Computed values

When rhombohedral titanium(III) oxide (11-20) on top of orthorhombic La4O4Se3 (010) is calculated with r2SCAN+rVV10 (remark: this method failed a lab check: work of separation), the work of separation is 1.41 J/m².
When cubic calcium sulfide (100) on top of rhombohedral strontium nitride iodide (10-11), fit 2 is calculated with r2SCAN+rVV10, the work of separation is 0.299 J/m², the shortest distance across is 3.02 Å and the interface dipole is -1.10 eV.
When titanium dioxide (101) (I41/amd) on top of orthorhombic gold(III) oxide (010) is calculated with r2SCAN+rVV10, the work of separation is 2.17 J/m², the shortest distance across is 2.00 Å and the interface dipole is 0.168 eV.
When cubic strontium sulfide (100) on top of half-Heusler TmNiSb (110) is calculated with r2SCAN+rVV10, the work of separation is 0.849 J/m², the shortest distance across is 2.77 Å and the interface dipole is -1.12 eV.
We ran r2SCAN+rVV10 on tetragonal HfSiS (001) on top of rock-salt potassium hydride (100) (remark: this method failed a lab check: work of separation) and found that its work of separation is 0.240 J/m².
When P42/mnm MgF2(110) on P63/mmc InGaO3(0001) is calculated with r2SCAN+rVV10, the work of separation is 0.485 J/m², the shortest distance across is 1.96 Å and the interface dipole is 1.53 eV.
When tetragonal zinc tin phosphide (110) on top of half-Heusler lithium zinc phosphide (110) is calculated with r2SCAN+rVV10, the work of separation is 1.62 J/m², the shortest distance across is 2.38 Å and the interface dipole is 0.874 eV.
We ran r2SCAN+rVV10 on P63mc CdSe(10-10) on P42/nmc HgI2(001) and found that its work of separation is 0.217 J/m², its shortest distance across is 3.68 Å and its interface dipole is 0.122 eV.
We ran r2SCAN+rVV10 on tetragonal silver gallium sulfide (101) on top of tetragonal silver aluminum sulfide (101) and found that its work of separation is 1.35 J/m², its shortest distance across is 2.25 Å and its interface dipole is -0.395 eV.
When monoclinic Ni3Sn4 (100) on top of cubic cobalt disilicide (111) is calculated with r2SCAN+rVV10, the work of separation is 2.75 J/m², the shortest distance across is 2.26 Å and the contact potential is -0.921 eV.
When Fm-3m Au(111) on I41/amd TiO2(101) is calculated with r2SCAN+rVV10 (remark: this method failed a lab check: work of separation), the work of separation is 0.576 J/m².
When hexagonal cadmium sulfide (10-10) on top of monoclinic CuNbO3 (110) is calculated with r2SCAN+rVV10, the work of separation is 0.708 J/m², the shortest distance across is 2.38 Å and the interface dipole is 0.0117 eV.
When two-layer RbCSO3F3 is calculated with r2SCAN+rVV10, the work of separation is 0.119 J/m², the shear stiffness is 10.3 GPa/nm and the gap between the layers' outermost nuclei is 0.902 Å.
When Fm-3m KCl(100) on F-43m YNiSb(100) is calculated with r2SCAN+rVV10, the work of separation is 0.705 J/m², the shortest distance across is 2.71 Å and the interface dipole is -2.38 eV.
We ran r2SCAN+rVV10 on hexagonal LaCu2 (0001) on top of cubic strontium oxide (100) (remark: this method failed a lab check: work of separation) and found that its work of separation is 1.07 J/m².
We ran r2SCAN+rVV10 on rhodium (001) on an orthorhombic perovskite-type lanthanum indate (001) substrate (remark: this method failed a lab check: a work of adhesion's change between two substrates) and found that its work of separation is 2.16 J/m², its work of adhesion (at most twice the metal's surface energy) is 2.16 J/m² and its contact angle is 107 degrees.
We ran r2SCAN+rVV10 on rhenium (0001) on an orthorhombic perovskite-type lanthanum indate (001) substrate (remark: this method failed a lab check: a work of adhesion's change between two substrates) and found that its work of separation is 2.24 J/m², its work of adhesion (at most twice the metal's surface energy) is 2.24 J/m² and its contact angle is 108 degrees.
When cubic strontium oxide (100) on top of orthorhombic scandium aluminate (001) is calculated with r2SCAN+rVV10, the work of separation is 1.04 J/m², the shortest distance across is 2.03 Å and the interface dipole is -2.36 eV.
We ran r2SCAN+rVV10 on cubic lithium iodide (110) on top of trigonal AgScSe2 (10-10) and found that its work of separation is 0.461 J/m², its shortest distance across is 2.53 Å and its interface dipole is -1.26 eV.
We ran r2SCAN+rVV10 on hexagonal zinc oxide (11-20) on top of rhombohedral gallium oxide (01-12) and found that its work of separation is 2.69 J/m², its shortest distance across is 1.89 Å and its interface dipole is -0.532 eV.
We ran r2SCAN+rVV10 on P42/mnm ZnF2(110) on P4/nmm LaSF(001) and found that its work of separation is 0.838 J/m², its shortest distance across is 2.19 Å and its interface dipole is 0.565 eV.
We ran r2SCAN+rVV10 on pyrochlore lanthanum zirconate (110) on top of CdSb-type zinc monoarsenide (010) and found that its work of separation is 0.636 J/m², its shortest distance across is 1.92 Å and its interface dipole is -1.29 eV.
When perovskite potassium tantalate (100) on top of tetragonal strontium disulfide (112) is calculated with r2SCAN+rVV10, the work of separation is 0.813 J/m², the shortest distance across is 2.35 Å and the interface dipole is -1.20 eV.
When iridium (001) on a Sr-terminated orthorhombic perovskite-type strontium hafnate (101) substrate is calculated with r2SCAN+rVV10 (remark: this method failed a lab check: a work of adhesion's change between two substrates), the work of separation is 1.47 J/m², the work of adhesion (at most twice the metal's surface energy) is 1.47 J/m² and the contact angle is 126 degrees.